DFT results

free-standing rutile (P42/mnm) GeO2(110) slab with 4 cation layers, 2×1 supercell, 1 NH3 adsorbed on each surface per 36 Å² cell by r2SCAN+rVV10 (remark: the same calculation in HSE06 missed its lab check; sensitive to the arrangement of H; the k-mesh can miss a band edge) → bulk-referenced ionization potential (average of the two surfaces) 5.88 eV
a free-standing (001) film of 6 cation layers cut from tetragonal (P42/nmc) ZrO2, indexed on a 3.6 × 3.6 × 5.2 Å cell, with 1 × (O replaced by NH) on each face per 26 Å² cell by r2SCAN+rVV10 (remark: not checked against measurements; sensitive to the arrangement of H; the k-mesh can miss a band edge) → IP (average of both sides) 5.75 eV, electron affinity referenced to the mean vacuum level of the two surfaces 2.72 eV, computed Eg (counting any surface states) 3.03 eV
freestanding (101)-oriented tetragonal ZrO2 (P42/nmc) thin film with a thickness of 6 cation layers, indices referred to a 3.6 × 3.6 × 5.2 Å cell, clean surfaces, 2 Al substituting for Zr and 1 O vacancy per 45 Å² surface cell, dopants in the top cation layer by one-shot HSE06 on r2SCAN+rVV10 orbitals and geometries (remark: not checked against measurements; the k-mesh can miss a band edge) → dopant-side surface ionization potential 7.96 eV, IP (far surface) 7.89 eV, electron affinity of the surface near the dopants 2.47 eV, far-side electron affinity 2.39 eV, computed Eg (counting any surface states) 5.49 eV
2-cation-layer unsupported (110) slab of polar Pmn2_1 HfO2, clean slab, indexed to a 3.4 × 5.1 × 3.8 Å bulk cell by r2SCAN+rVV10 (remark: the same calculation in HSE06 missed its lab check; the k-mesh can miss a band edge) → bulk-referenced ionization potential (average of the two surfaces) 7.21 eV
isolated slab with 8 metal-atom layers built from bulk P21/c Hf0.5Zr0.5O2 in the (110) orientation, Hf and Zr occupying alternate planes, +3% equibiaxial strain, adsorbate-free by one-shot HSE06 on r2SCAN+rVV10 orbitals and geometries (remark: this method missed its lab check; the k-mesh can miss a band edge) → bulk-referenced ionization potential (average of the two surfaces) 6.83 eV
free-standing β-Ga2O3 (-201) slab (C2/m phase) with 6 cation layers, hkl for a 12.2 × 3.0 × 5.8 Å cell, 2×1 in-plane cell, +1 H2O per face per 45 Å² by one-shot HSE06 on r2SCAN+rVV10 orbitals and geometries (remark: not checked against measurements; sensitive to the arrangement of H; the k-mesh can miss a band edge) → IP (average of both sides) 8.29 eV, electron affinity referenced to the mean vacuum level of the two surfaces 4.20 eV, computed Eg (counting any surface states) 4.09 eV
substrate-free film of 5 cation layers cut parallel to (100) from crystalline TiO2 of the α-PbO2 structure type (Pbcn), clean slab, indexed to a 4.5 × 5.5 × 4.9 Å bulk cell by r2SCAN+rVV10 (remark: the same calculation in HSE06 missed its lab check; the k-mesh can miss a band edge) → bulk-referenced ionization potential (average of the two surfaces) 8.20 eV
free-standing (110) film of 5 cation layers cut from zinc blende (F-43m) AlN, clean slab, indexed to a 4.4 × 4.4 × 4.4 Å bulk cell by one-shot HSE06 on r2SCAN+rVV10 orbitals and geometries (remark: not checked against measurements; the k-mesh can miss a band edge) → IP (average of both sides) 6.27 eV, electron affinity referenced to the mean vacuum level of the two surfaces 2.73 eV, computed Eg (counting any surface states) 3.54 eV
isolated slab with 6 metal-atom layers built from bulk P21/c HfO2 in the (-111) orientation, barium doping in the innermost layers, 1 Ba in place of Hf plus 1 O vacancy per 44 Å², bare surfaces by one-shot HSE06 on r2SCAN+rVV10 orbitals and geometries (remark: not checked against measurements; the k-mesh can miss a band edge) → ionization energy (IE) on the side with the higher vacuum energy 7.62 eV, IE (lower-E_vac face) 7.26 eV, depth of the conduction band minimum below the higher of the two surface vacuum levels 2.60 eV, lower-vacuum-level-side electron affinity 2.23 eV, computed Eg (counting any surface states) 5.03 eV
self-standing CeO2(100) film of 6 cationic layers derived from the bulk Fm-3m fluorite structure, adsorbate density 3 H2O/29 Å² on each face by one-shot HSE06 on r2SCAN+rVV10 orbitals and geometries (remark: not checked against measurements; some molecules are loosely bound and turn easily; sensitive to the arrangement of H; the k-mesh can miss a band edge) → ionization energy (IE) on the side with the higher vacuum energy 7.60 eV, IE (lower-E_vac face) 7.32 eV
free-standing (001) slab of polar orthorhombic (Pca21) HfO2 with 6 cation layers, P ∥ c, 1×2 supercell of area 52 Å², 2 OH⁻/H⁺ adsorbate pairs on the +/− polar faces, 2 Al on Hf sites plus 1 V_O, dopants in the first cation layer at the + face by r2SCAN+rVV10 (remark: not checked against measurements; includes a lasting rearrangement of the host; sensitive to the arrangement of H; the k-mesh can miss a band edge) → ionisation energy of the positively polarised face 6.08 eV, IP (P⁻ surface) 5.96 eV, EA (positive polar face) 1.77 eV, electron affinity (negative polarization face) 1.64 eV, computed Eg (counting any surface states) 4.31 eV
freestanding (101)-oriented tetragonal HfO2 (P42/nmc) thin film with a thickness of 6 cation layers, indexed on a 3.6 × 3.6 × 5.2 Å cell, bare, doped with 1 La for Hf and 1 F for O per 45 Å² cell, dopants in the outermost cation layer by one-shot HSE06 on r2SCAN+rVV10 orbitals and geometries (remark: not checked against measurements; the doped film is only metastable; the k-mesh can miss a band edge) → dopant-side surface ionization potential 7.41 eV, IP (far surface) 7.90 eV, electron affinity of the surface near the dopants 1.48 eV, far-side electron affinity 1.98 eV, computed Eg (counting any surface states) 5.92 eV